Simulation summary

crystal	symmetry	functional	Re(ε) at 633 nm	imaginary relative permittivity (2nk) at 633 nm
HfIn	#123	DFT (r2SCAN)	4.5	18
ScCu2Ga2	#129	DFT (r2SCAN)	-3.5	12
Sm-type thulium	-	DFT (r2SCAN)	-1.5	20
Cu2ZnSi	#160	DFT (r2SCAN)	-24	23